First-principles data

Al2Ru2LaB (P4/mmm), r²SCAN geometry by HSE06 + Boltzmann transport with a constant mean free path (remark: not checked against measurements) -> transverse ordinary magnetoresistance Δρ/ρ_0 (three-axis mean, B × mean free path = 100 T·nm) 1.4 %, transverse ordinary magnetoresistance Δρ/ρ_0 (three-axis mean, B × mean free path = 1000 T·nm) 51 %, orbital LMR at B × MFP = 100 T nm (mean of three axes) 0.44 %, orbital LMR at B × MFP = 1000 T nm (mean of three axes) 12 %
reaction MoCp2(NH)* + H* → MoCp(NH)* + CpH* on Mo/N-terminated β-Mo2N(001) by harmonic transition-state theory on optB88-vdW//rev-vdW-DF2 (remark: the same calculation in rev-vdW-DF2 missed its lab check on barriers; the program warned about an electronic state; a lower path, on which other bonds change too, may exist) -> log10(k_f/s⁻¹) at 200 °C, per site at unit coverages -1.2, log10(k_f/s⁻¹) at 300 °C, per site at unit coverages 1.4, log10(k_f/s⁻¹) at 400 °C, per site at unit coverages 3.3
gaseous Zn(OtBu), name: (tert-butoxo)zinc by r2SCAN-D4//ωB97X-D3(BJ) (remark: not checked against measurements; the ion is at best metastable) -> adiabatic IE 8.03 eV
In-substituted wurtzite Al0.83Sc0.17N (8.33% cation-site substitution), zero external stress, random alloy modelled by one Al36Sc8In4N48 SQS by r2SCAN+rVV10 -> average Bader charge of Al 2.49 e, average Bader charge of In 1.54 e, average Bader charge of Sc 1.89 e, average Bader charge of N -2.31 e
TiN (titanium nitride) (Fm-3m), vacancy-mediated iron diffusion, substituting for Ti, as a complex with a vacant Ti site by r2SCAN meta-GGA (remark: this method missed its lab check) -> activation energy for diffusion with a frozen-in vacancy concentration 3.18 eV
alpha-germanium, interstitial phosphorus (P_i) diffusion, path: the lowest for long-range travel, charge +1 by DFT (PBEsol) (remark: a rival form or path lies close; the same calculation in r2SCAN missed its lab check) -> lowest principal component of the activation elastic dipole tensor, transition state minus the orientation average of the ground state (positive if the crystal expands) -9.5 eV, intermediate principal value of the saddle-point elastic dipole tensor relative to the orientation-averaged ground state (positive = expansive) 1.2 eV, maximum eigenvalue of the elastic dipole difference P_saddle − ⟨P_gs⟩, with ⟨ ⟩ the average over orientations (positive = expansive) 4.9 eV
wurtzite-type GaN with zinc substituted on 16.7% and hafnium on 16.7% of the cation sites, (0001) film, ε_xx = ε_yy = 0%, single SQS cell (Ga32Zn8Hf8N48) by r2SCAN+rVV10 (remark: not checked against measurements) -> lattice constant a 3.259 Å, c 5.213 Å
*IrI2 → *IrI + *I over Ir(111) by r2SCAN+rVV10//rev-vdW-DF2 (remark: this method puts whole depositions too far uphill) -> ΔE_rxn (species adsorbed separately) -0.10 eV
Si(100)-(2×1), with one H on each dimer atom, after replacing 1.7 H per nm² by F, removal of one surface atom as SiF(g), 1.18 nm² cell by HSE06//r2SCAN+rVV10 (remark: not checked against measurements; an upper bound) -> energy of removal at the most favourable site found, using surface ligands where any are needed 6.16 eV
CsCl-type BeRh by HSE06 hybrid DFT (remark: not checked against measurements) -> ρ₀λ figure of merit in the constant-mean-free-path approximation 6.23 ×10⁻¹⁶ Ω m²
amorphous In-Ga-Zn-O (In:Ga:Zn = 5:1:6), In atom (bonded to 6 O; 3.87 Å from the defect) at interstitial H (charge -1; as H on metal; nearest metals Zn at 1.7 Å, Zn at 1.8 Å, In at 2.6 Å, In at 2.9 Å and Ga at 3.0 Å) by r2SCAN meta-GGA (remark: such values missed their lab check, which had only other elements; a learned potential made the glass; usually not the lowest form at this charge) -> ¹¹⁵In C_Q -214 MHz, EFG asymmetry parameter η 0.57
the gas-phase dissociation SnHBr3 → SnHBr2 + Br by CCSD(T)//ωB97X-D3(BJ) (remark: not checked against measurements) -> BDE at 0 K 3.16 eV
bare Al(111), O atom (bonded to 3 Al of the surface; one of 3 alike) of reacted O3 (split into 3 × O (on Al)), coverage 0.91 per nm² by RPBE ΔSCF on r2SCAN+rVV10 geometries (remark: its lab check passed, but had no case like this; other products may be lower) -> BE(O 1s) relative to the Fermi edge with single-line experimental calibration 531.04 eV
first transition state in the aqueous cleavage of the Si-N bond of Si(NH2)-NH at a corner of the cage Si4(NH)6, whose other corners bear H (a cluster model of silicon nitride) by water, 3 further explicit waters, in pure water, associative path; at this point: Si-O forms and H transfer by B3LYP-D4/C-PCM -> r(Si–N_leaving) 1.868 Å, abs(ν_imag) 140 cm⁻¹, internuclear distance of the nascent Si–O bond 2.575 Å, angle θ between the incipient bond and the bond to the leaving group (LG) 73 °
*WO(OH)Cl2 → *WO2Cl2 + *H over W(110) by optB88-vdW//rev-vdW-DF2 (remark: this method puts whole depositions too far uphill; a pose with a barely broken bond is lower) -> ΔE_rxn (species adsorbed separately) -0.73 eV
GaN (gallium nitride) (P6_3mc), Zr substituting for Ga at an extrinsic stacking fault (ESF) on (0001), net charge +1 e by PBEsol on r2SCAN geometries (remark: not checked against measurements) -> dopant segregation energy at the site closest to the fault plane, taken from the side of the polar fault with the lower dopant energy, negative values meaning segregation is favored 0.241 eV, minimum segregation energy over sites near the planar fault, for the side of the polar fault on which the defect has the lower energy, negative if bound to the fault 0.057 eV
Ti2CN (I41/amd), H trapped at a vacancy of Ti by r2SCAN+rVV10 on rescaled r2SCAN geometries (remark: not checked against measurements) -> common logarithm of the vacancy content per matrix atom that puts half of the H in H–vacancy complexes at 100 °C -27.0, common logarithm of the vacancy content per matrix atom that puts half of the H in H–vacancy complexes at 400 °C -15.1, common logarithm of the vacancy content per matrix atom that puts half of the H in H–vacancy complexes at 800 °C -9.6
vapor-phase SiH2 insertion into a bond of SnCl4 producing Sn(SiH2Cl)Cl3 by ωB97X-D3(BJ) -> Hirshfeld charge of the tin atom in the product 0.44 e, Hirshfeld charge of the silicon atom in the product 0.28 e
gaseous SiBr3I, name: tribromoiodosilane by binary-encounter-Bethe (BEB) theory on Hartree-Fock orbitals with an ωB97M-V threshold (remark: not checked against measurements) -> total electron-impact ionization cross section at 10 eV 0.0282 Å², total electron-impact ionization cross section at 12 eV 0.924 Å², total electron-impact ionization cross section at 15 eV 3.97 Å², total electron-impact ionization cross section at 20 eV 9.06 Å², total electron-impact ionization cross section at 30 eV 14.9 Å², total electron-impact ionization cross section at 50 eV 18.8 Å²
surface step SiCH3* + H* → CH4* + Si* over Si-terminated NiSi2(111) by rev-vdW-DF2 (remark: this method missed its lab check) -> activation energy relative to the separately adsorbed reactants 1.83 eV
NbSi2 (niobium disilicide) (P6_222), randomly located silicon vacancy defects (V_Si), 3.2 defects per 100 lattice sites, i.e. 5% of the Si sublattice by DFT (PBEsol) -> crystallographic density D_x 5.63 g/cm^3, volume change relative to the perfect crystal with the same number of lattice sites (uncertainty at least 0.5 percentage points) -0.3 %
zero-bias MIM junction of FE Hf0.5Zr0.5O2(001) (Pca2_1) with W(110) on both sides, 8 cation planes thick, ordered alloy, bcc W strained to fit the film, abrupt single-domain model, polarization counted from cubic fluorite, with W in place of all the outermost cations and 1 O added for each outermost cation at its top interface, polarized toward the top interface by r2SCAN+rVV10 (remark: the same calculation in HSE06 missed its lab check) -> n-type Schottky barrier with polarisation pointing away from the interface 1.57 eV, Φ_n (P pointing toward the interface) 1.41 eV, Φ_p (P pointing away from the interface) 3.04 eV, Φ_p (P pointing toward the interface) 3.20 eV
vacancy-compensated Gd-doped Pca2₁ HfO2, Gd on 6.25% of cation sites and vacancies on 1.56% of O sites, (001) film, -3% biaxial strain, Hf30Gd2O63 SQS cell, single domain, axis 1 = long axis, axis 3 ∥ P (fluorite reference) by DFT (PBEsol) (remark: not checked against measurements) -> elastic modulus C44 89 GPa, elastic modulus C55 93 GPa, elastic modulus C66 138 GPa
the gas-phase dissociative ionization e⁻ + GaF2Cl → GaFCl + F⁺ + 2 e⁻ by r2SCAN-D4//ωB97X-D3(BJ) (remark: not checked against measurements) -> thermochemical threshold at 0 K 22.60 eV
the reaction CH3C(C)CCH3* → CH3C(C)CCH2* + H* on Ru/Si-terminated CsCl-type RuSi(110) by rev-vdW-DF2 (remark: this method missed its lab check) -> E_TS − E_IS, with the adsorbed reactant as initial state 0.67 eV
hydroxylated rutile SnO2(110), with 4.7 terminal OH and 4.7 bridging OH per nm², after adsorbing 3.1 HF per nm², reaction HF(g) → HF(surface, split or whole), A = 1.29 nm² per surface cell by HSE06//r2SCAN+rVV10 (remark: not checked against measurements; sensitive to the slab's thickness) -> average ΔE of reaction over the coverage range from zero to the present coverage -0.93 eV, mean energy of reaction for raising the coverage from 1.6 per nm² to this value -0.98 eV
Hf adatom on a free-standing graphene sheet with a C monovacancy edged by 3 N dopants, one on each rim site by rev-vdW-DF2 on r2SCAN+rVV10 geometries (remark: not checked against measurements; assumes that the spin changes freely; leaving the opening costs more) -> trans-sheet penetration energy barrier measured from the as-landed position 1.66 eV
gas-phase bond cleavage of CH3CF=CH2 giving CH3CFCH + H, parent molecule: 2-fluoropropene by CCSD(T)//ωB97X-D3(BJ) (remark: not checked against measurements) -> BDE at 0 K 4.90 eV
[MoCl2(H2O)4]+ in aqueous media, octahedral structure, 2S + 1 = 4 by ωB97M-V/SMD//B3LYP-D4 with 12 explicit outer waters -> net intrinsic atomic orbital charge of the outer-sphere water molecules 0.53 e
HfO2/SiO2 on Si(001) (model 2), Si atom (bonded to 4 O at 1.60 to 1.64 Å; 2.1 Å into the amorphous SiO2 from the SiO2/HfO2 interface nearest the channel's lower face) in a stack by HSE06 ΔSCF (remark: atoms' shifts narrowly missed their lab check; one small model of the interface; the frozen core made Si's shifts 12% too large in test molecules; includes this model's interface dipole) -> Si 2p binding energy shift relative to the average inside the Si layer 3.14 eV
low-density a-InGaZnO4 (ρ = 5.24 g/cm³), Zn atom (neighbours O at 1.92, 2.03 and 2.24 Å; H at 1.67 Å; nearest metal Zn at 2.88 Å; 1.67 Å from the defect) at an O vacancy holding one H (charge -1; as H on metal; the missing O was bonded to 2 In and 2 Zn; nearest metals In at 1.5 Å, In at 2.1 Å, Zn at 2.5 Å, Zn at 2.6 Å and Ga at 3.9 Å) by r2SCAN meta-GGA (remark: not checked against measurements; a learned potential made the glass; metals trap two of the electrons, and in HSE06 such forms are almost never as stable as charge +1; without the cell's charged background, about 0.2 eV higher per unit of positive charge; with the core hole its sign may differ) -> initial-state chemical shift of the Zn 1s binding energy from its mean in the defect-free film 0.74 eV, Zn 1s BE shift (initial state only, same atom, defective minus pristine) -0.06 eV
gas-phase Mo(CO)2(PF3)⁺ production via e⁻ + Mo(CO)3(PF3) → Mo(CO)2(PF3)⁺ + CO + 2e⁻ by PBE0-D3(BJ)//ωB97X-D3(BJ) (remark: not checked against measurements) -> thermochemical threshold at 0 K 9.76 eV